DFT results

| Crystal | Symmetry | System | Theory | Remark | Result | measured |
|---|---|---|---|---|---|---|
| ZrGe3 | Cmcm | - | AM05 | doubtful: it includes the strain energy of another functional's geometry | ΔEf -0.5 eV/atom | - |
| RhSiS | P2_1/c | - | r2SCAN meta-GGA | - | mean bond length between the Si site and its 4 nearest neighbours 2.378 Å | - |
| Ga2CdGeAs4 | I-42m | on the lattice of CdGa2SnAs4 | GGA-PBEsol | - | G_VRH 33.18 GPa; aggregate Young's modulus Y (VRH) 81.54 GPa; C11 81.26 GPa; C12 36.20 GPa; C13 33.72 GPa; C33 81.44 GPa | - |
| AgGe2As3 | Imm2 | - | PET-OMat-S (machine-learned potential) | without LO-TO splitting | highest Γ-point phonon frequency 254 cm⁻¹ | - |
| Hf4N3 | C2/m | -3% biaxial strain in the (001) plane, other dimensions held | r2SCAN meta-GGA | - | mean density of states in a window of roughly ±0.2 eV centred on EF 0.330 states/eV per atom; elastic strain energy 43.40 meV per atom; mean in-plane stress σ∥ (positive = tensile) -18.75 GPa | - |
| Li2MnAs2O7 | C2/c | - | PBE+U | - | cell parameter a 16.17 Å; lattice parameter b 5.165 Å; c-axis length 9.231 Å; cell angle beta (conventional cell) 112.7 degrees | - |
| RuNb11 | Immm | +1.5% uniaxial strain along [010] | MACE-MPA-0 (machine-learned potential) | - | mean atomic volume 18 A^3/atom | - |
| CoCa8 | Fm-3m | - | GAM | - | mean atomic volume 38 A^3/atom | - |
| C4N5Se3 | P-1 | -2% biaxial strain in the (001) plane | r2SCAN+D3(BJ) | - | cell parameter a 4.188 Å; lattice parameter b 8.410 Å; c-axis length 10.26 Å; density 3.462 g/cm3; average nearest-neighbor distance 1.475 Å; distance from carbon to the closest atom in its first coordination shell 1.317 Å | - |
| 4H-ZnS | P6_3mc | +0.5% biaxial strain in the (11-20) plane | r2SCAN meta-GGA | - | threshold energy for strong absorption (10 per micrometer) 4.158 eV; reflectance (589 nm) 18.18 %; refractive index at a wavelength of 589 nm 2.486; k at 589 nm 0.000; refractive index at a wavelength of 193 nm 2.961; k at 193 nm 1.936 | unstrained ZnS (β, cubic, F-43m): refractive index = 2.368 (single crystal, at 589 nm) |
| Cs2NaScCl6 double perovskite | Fm-3m | +2% biaxial strain in the (001) plane, other dimensions held | mBEEF | doubtful | orientationally averaged effective hole mass (harmonic average) 2.161 m_e | - |
| CaNaP | F-43m | - | MS2 | - | ΔEf -0.9 eV/atom | - |
| WNb10 | C2/m | - | PET-OMat-S (machine-learned potential) | - | G_VRH 12.59 GPa; aggregate Young's modulus Y (VRH) 36.90 GPa; νH 0.465; aggregate compressional wave velocity VP 4.569 km/s; S-wave velocity of the polycrystalline material 1.164 km/s; Debye temperature derived from elastic moduli 150.7 K | - |
| Mg2Ba2Sb3 | C2/m | - | HSE06 hybrid DFT | - | cell parameter a 18.22 Å; lattice parameter b 4.829 Å; c-axis length 13.50 Å; density 4.765 g/cm3; average nearest-neighbor distance 3.052 Å; cell angle beta (conventional cell) 126.1 degrees | - |
| Fe2Cu6GeS8 | P-4m2 | - | MACE-MPA-0 (machine-learned potential) | not the ground state | ΔEf -0.3 eV/atom | - |
| FeCaSrGeO6 | F-43m | - | LDA+U | - | calculated band gap 0.0 eV | - |
| Ga4Al3N4P3 | Imm2 | +3% uniaxial strain along [010] | rev-vdW-DF2 | - | mean atomic volume 15 A^3/atom | - |
| Pt2Ni3Al5 | P2/m | +1.2% uniaxial strain along [001] | GGA-PBEsol | - | mean atomic volume 13 A^3/atom | - |
| SnHfS2Se2 | C2/m | - | r2SCAN+rVV10 | - | cell parameter a 13.88 Å; lattice parameter b 3.709 Å; c-axis length 6.464 Å; density 5.826 g/cm3; average nearest-neighbor distance 2.606 Å; cell angle beta (conventional cell) 117.2 degrees | - |
| In6IrO12 | R-3 | - | N12 | - | mean atomic volume 12 A^3/atom | - |
| Co2FeTe4 | C2/m | - | GGA-PBEsol | - | total magnetic moment per atom 0.1 μB/atom | - |
| Rh3IrAl4 | P4/mmm | - | HSE06 hybrid DFT | - | mean density of states in a window of roughly ±0.2 eV centred on EF 0.161 states/eV per atom; G_VRH 128.4 GPa; aggregate Young's modulus Y (VRH) 324.2 GPa; C11 398.0 GPa; C12 142.1 GPa; C13 145.2 GPa | - |
| C6H3F3 | C2/c | - | rVV10 | doubtful | orientationally averaged effective hole mass (harmonic average) 5.013 m_e | - |
| Sb2AsTe | R-3m | - | DFT-LDA | doubtful | mean density of states in a window of roughly ±0.2 eV centred on EF 0.623 states/eV per atom; average Fermi velocity 10.29 10⁵ m/s | - |